Bis(cyclopentadienyl)ruthenium adsorbed on a full inhibitor layer of aniline (bound by aniline → C6H6N* + ½ H2; 5.4 per nm²), less one molecule per cell, on bare Cu(111) (1.48 nm² cell) was studied in r²SCAN+rVV10, where its min. d(H···H) between adsorbate and inhibitor equals 2.19 Å, its Δz of the precursor's Ru from the undisturbed layer's top heavy atom, positive above it equals 3.1 Å and its net Bader charge of the adsorbed molecule equals 0.01 e.
(1-ethyl-1,4-cyclohexadiene)(ethylbenzene)ruthenium adsorbed on a full inhibitor layer of butylphosphonic acid (bound by BuPO3H2 → PC4H10O3* + ½ H2; 5.7 per nm²), less one molecule per cell, on bare ruthenium(0001) (1.57 nm² supercell) was studied in r²SCAN+rVV10 (remark: the reference layer relaxed to a lower form), where its min. d(H···H) between adsorbate and inhibitor equals 2.04 Å, its Δz of the precursor's Ru from the undisturbed layer's top heavy atom, positive above it equals 1.8 Å and its net Bader charge of the adsorbed molecule equals 0.02 e.
(cyclopentadienyl)tris(dimethylamido)hafnium adsorbed on a full inhibitor layer of butylamine (bound by BuNH2 + OH* → C4H10N* + H2O; 4.2 per nm²), less one molecule per cell, on a-HfO₂ (6.7 OH/nm²) (1.19 nm² supercell) was studied in r²SCAN+rVV10 (remark: one patch of a glass that a learned potential made), where its min. d(H···H) between adsorbate and inhibitor equals 2.19 Å, its Δz of the precursor's Hf from the undisturbed layer's top heavy atom, positive above it equals 1.8 Å and its net Bader charge of the adsorbed molecule equals 0.01 e.
Bis(tert-butylimido)bis(dimethylamido)molybdenum adsorbed on a full inhibitor layer of ethanol (bound by EtOH → C2H5O* + ½ H2; 6.7 per nm²) on bare tungsten(110) (1.48 nm² supercell) was studied in r²SCAN+rVV10, where its min. d(H···H) between adsorbate and inhibitor equals 2.20 Å, its Δz of the precursor's Mo from the undisturbed layer's top heavy atom, positive above it equals 3.7 Å and its net Bader charge of the adsorbed molecule equals 0.01 e.
Bis(ethylcyclopentadienyl)ruthenium adsorbed on a full inhibitor layer of benzotriazole (bound by benzotriazole → C6H4N3* + ½ H2; 5.0 per nm²) on bare TiN(100) (1.78 nm² cell) was studied in r²SCAN+rVV10, where its min. d(H···H) between adsorbate and inhibitor equals 2.12 Å, its Δz of the precursor's Ru from the undisturbed layer's top heavy atom, positive above it equals 3.8 Å and its net Bader charge of the adsorbed molecule equals 0.01 e.
Bis(ethylcyclopentadienyl)ruthenium adsorbed on a full inhibitor layer of dichlorodimethylsilane (bound by SiMe2Cl2 + H* → SiC2H6Cl* + HCl; 2.8 per nm²) on amorphous SiO2 with 4.1 OH per nm² (1.45 nm² cell) was studied in r²SCAN+rVV10 (remark: one patch of a glass that a learned potential made; the slab has a lower form), where its min. d(H···H) between adsorbate and inhibitor equals 2.18 Å, its Δz of the precursor's Ru from the undisturbed layer's top heavy atom, positive above it equals 2.0 Å and its net Bader charge of the adsorbed molecule equals 0.00 e.
Tricarbonyl(trimethylenemethane)ruthenium adsorbed on a full inhibitor layer of (dimethylamino)trimethylsilane (bound by SiMe3(NMe2) + H* → SiC3H9* + C2H7N; 2.7 per nm²) on amorphous MoO₃ with an OH density of 4.1 nm⁻², as a model of native Mo oxide (1.46 nm² supercell) was studied in r²SCAN+rVV10 (remark: one patch of a glass that a learned potential made), where its min. d(H···H) between adsorbate and inhibitor equals 2.25 Å, its Δz of the precursor's Ru from the undisturbed layer's top heavy atom, positive above it equals 1.9 Å and its net Bader charge of the adsorbed molecule equals 0.00 e.
Within r²SCAN+rVV10, bis(ethylcyclopentadienyl)ruthenium adsorbed on a full inhibitor layer of 3-hexyne (bound by hexyne → C6H9* + ½ H2; 3.4 per nm²), less one molecule per cell, on bare cobalt(0001) (1.47 nm² supercell) is found to have a min. d(H···H) between adsorbate and inhibitor of 2.00 Å, a Δz of the precursor's Ru from the undisturbed layer's top heavy atom, positive above it of 2.3 Å and a net Bader charge of the adsorbed molecule of -0.01 e.
Within r²SCAN+rVV10, (1-ethyl-1,4-cyclohexadiene)(ethylbenzene)ruthenium adsorbed on a full inhibitor layer of acetylacetone (enol) (bound by Hacac + NH2* → C5H7O2* + NH3; 3.4 per nm²), less one molecule per cell, on amorphous Si3N4 with 4.3 NH2 and 4.3 NH per nm² (1.16 nm² cell) (remark: one patch of a glass that a learned potential made; the slab has a lower form) is found to have a min. d(H···H) between adsorbate and inhibitor of 2.11 Å, a Δz of the precursor's Ru from the undisturbed layer's top heavy atom, positive above it of 1.9 Å and a net Bader charge of the adsorbed molecule of 0.01 e.
Tricarbonyl(trimethylenemethane)ruthenium adsorbed on a full inhibitor layer of (dimethylamino)trimethylsilane (bound by SiMe3(NMe2) + H* → SiC3H9* + C2H7N; 3.9 per nm²) on amorphous Ta2O5 with 4.7 OH per nm² (1.27 nm² cell) was studied in r²SCAN+rVV10 (remark: one patch of a glass that a learned potential made; the slab has a lower form), where its min. d(H···H) between adsorbate and inhibitor equals 2.28 Å, its Δz of the precursor's Ru from the undisturbed layer's top heavy atom, positive above it equals 1.7 Å and its net Bader charge of the adsorbed molecule equals 0.00 e.
Within r²SCAN+rVV10, bis(ethylbenzene)molybdenum adsorbed on a full inhibitor layer of butanal (bound by butanal → C4H7O* + ½ H2; 5.9 per nm²), less one molecule per cell, on bare molybdenum(110) (1.54 nm² supercell) is found to have a min. d(H···H) between adsorbate and inhibitor of 2.25 Å, a Δz of the precursor's Mo from the undisturbed layer's top heavy atom, positive above it of 2.6 Å and a net Bader charge of the adsorbed molecule of 0.07 e.
Bis(ethylbenzene)molybdenum adsorbed on a full inhibitor layer of acetylacetone (enol) (bound by Hacac + OH* → C5H7O2* + H2O; 3.6 per nm²) on amorphous Al2O3 with 7.2 OH per nm² (1.11 nm² cell) was studied in r²SCAN+rVV10 (remark: crowded by its periodic images; one patch of a glass that a learned potential made; the slab has a lower form), where its min. d(H···H) between adsorbate and inhibitor equals 2.09 Å, its Δz of the precursor's Mo from the undisturbed layer's top heavy atom, positive above it equals 2.4 Å and its net Bader charge of the adsorbed molecule equals -0.01 e.